When Mn3Pd4In (I4/mmm) (at 4 GPa) is calculated with DFT (r2SCAN) (remark: not the ground state), the net magnetic moment is 1.71 μB/atom.